Computed values

Sr3In2Sn4 [#12]
functional: DFT-r2SCAN
elastic stiffness C46: 3.9 GPa

BaPt2ZnIn [#119]
functional: DFT-r2SCAN
elastic stiffness C11: 106 GPa
elastic stiffness C12: 60.6 GPa
elastic stiffness C13: 79.5 GPa
elastic stiffness C33: 129 GPa
elastic stiffness C44: 27.7 GPa
elastic stiffness C66: 15.6 GPa

Ti2GaSb3 [#115]
functional: DFT-r2SCAN
elastic stiffness C11: 185 GPa
elastic stiffness C12: 64.3 GPa
elastic stiffness C13: 46.0 GPa
elastic stiffness C33: 199 GPa
elastic stiffness C44: 66.1 GPa
elastic stiffness C66: 98.6 GPa

KAgHfS3 [#11]
functional: DFT-r2SCAN
elastic stiffness C11: 34.1 GPa
elastic stiffness C12: 20.6 GPa
elastic stiffness C13: 30.5 GPa
elastic stiffness C22: 98.6 GPa
elastic stiffness C23: 27.3 GPa
elastic stiffness C33: 73.5 GPa

Ba2MgPd2Al [Ibam]
functional: r2SCAN+rVV10
elastic stiffness C44: 14.5 GPa
elastic stiffness C55: 18.8 GPa
elastic stiffness C66: 14.8 GPa

RbLiMoO4 [#9]
functional: DFT-r2SCAN
elastic stiffness C46: 0.1 GPa

RhPd2Pt6 [#12]
functional: DFT-r2SCAN
elastic stiffness C44: 58.8 GPa
elastic stiffness C55: 62.4 GPa
elastic stiffness C66: 93.0 GPa
elastic stiffness C15: -24.6 GPa
elastic stiffness C25: 25.7 GPa
elastic stiffness C35: -5.7 GPa

La4Cu2Au5 [#10]
functional: DFT-r2SCAN
elastic stiffness C44: 20.5 GPa
elastic stiffness C55: 17.3 GPa
elastic stiffness C66: 21.3 GPa
elastic stiffness C15: 5.4 GPa
elastic stiffness C25: -3.2 GPa
elastic stiffness C35: 3.7 GPa

BiHg4S2Cl5 [#4]
functional: r2SCAN+rVV10
elastic stiffness C44: 8.1 GPa
elastic stiffness C55: 9.3 GPa
elastic stiffness C66: 9.4 GPa
elastic stiffness C15: 3.1 GPa
elastic stiffness C25: 0.2 GPa
elastic stiffness C35: 2.1 GPa

Ti4RuCu [#123]
functional: DFT-r2SCAN
elastic stiffness C11: 284 GPa
elastic stiffness C12: 81.5 GPa
elastic stiffness C13: 110 GPa
elastic stiffness C33: 195 GPa
elastic stiffness C44: 83.4 GPa
elastic stiffness C66: 60.1 GPa

Ge5Se6 [#12]
functional: DFT-r2SCAN
elastic stiffness C46: 5.1 GPa

Na3SiO3(OH)·H2O [#14]
functional: DFT-r2SCAN
elastic stiffness C46: 3.2 GPa

SrMg4Pt [#51]
functional: DFT-r2SCAN
elastic stiffness C11: 59.2 GPa
elastic stiffness C12: 34.7 GPa
elastic stiffness C13: 26.4 GPa
elastic stiffness C22: 68.1 GPa
elastic stiffness C23: 29.9 GPa
elastic stiffness C33: 58.2 GPa

AgPb2Br5 [#15]
functional: r2SCAN+rVV10
elastic stiffness C44: 13.4 GPa
elastic stiffness C55: 14.2 GPa
elastic stiffness C66: 10.8 GPa
elastic stiffness C15: 1.3 GPa
elastic stiffness C25: -3.9 GPa
elastic stiffness C35: -4.0 GPa

C15 ZrFe2 [Fd-3m]
functional: DFT-r2SCAN
elastic stiffness C11: 230 GPa
elastic stiffness C12: 86.3 GPa
elastic stiffness C44: 94.6 GPa

Ni5Zn2Ge [#139]
functional: DFT-r2SCAN
elastic stiffness C11: 266 GPa
elastic stiffness C12: 125 GPa
elastic stiffness C13: 171 GPa
elastic stiffness C33: 229 GPa
elastic stiffness C44: 113 GPa
elastic stiffness C66: 85.3 GPa

GePO3F [#14]
functional: r2SCAN+rVV10
elastic stiffness C11: 92.0 GPa
elastic stiffness C12: 13.7 GPa
elastic stiffness C13: 24.0 GPa
elastic stiffness C22: 37.3 GPa
elastic stiffness C23: 9.0 GPa
elastic stiffness C33: 39.3 GPa

Ag5SbO4 [#12]
functional: DFT-r2SCAN
elastic stiffness C46: -6.7 GPa

VCr2Si [#131]
functional: DFT-r2SCAN
elastic stiffness C11: 426 GPa
elastic stiffness C12: 44.7 GPa
elastic stiffness C13: 58.9 GPa
elastic stiffness C33: 364 GPa
elastic stiffness C44: 148 GPa
elastic stiffness C66: 140 GPa

B2 BaTe
functional: r2SCAN+rVV10
elastic stiffness C11: 88.6 GPa
elastic stiffness C12: 10.5 GPa
elastic stiffness C44: 10.9 GPa

YVSe4 [#2]
functional: r2SCAN+rVV10
elastic stiffness C24: 0.0 GPa
elastic stiffness C25: -1.0 GPa
elastic stiffness C26: -2.8 GPa
elastic stiffness C34: 1.3 GPa
elastic stiffness C35: 2.2 GPa
elastic stiffness C36: 1.0 GPa

C3H10Br3HgN [#14]
functional: r2SCAN+rVV10
elastic stiffness C11: 14.6 GPa
elastic stiffness C12: 10.7 GPa
elastic stiffness C13: 8.1 GPa
elastic stiffness C22: 17.3 GPa
elastic stiffness C23: 8.0 GPa
elastic stiffness C33: 18.8 GPa

LiBr·H2O [#63]
functional: DFT-r2SCAN
elastic stiffness C11: 46.8 GPa
elastic stiffness C12: 14.5 GPa
elastic stiffness C13: 16.3 GPa
elastic stiffness C22: 42.1 GPa
elastic stiffness C23: 16.5 GPa
elastic stiffness C33: 47.7 GPa

Cu6CoGeS8 [#216]
functional: DFT-r2SCAN
elastic stiffness C11: 110 GPa
elastic stiffness C12: 74.2 GPa
elastic stiffness C44: 37.6 GPa